DFT results

crystal & functional & shortest iridium-iridium distance [Å] \\
\hline
the Σ3 (11-1)/(-1-15)[1-10] asymmetric tilt grain boundary in fcc Ir & DFT (r2SCAN) & 2.53 \\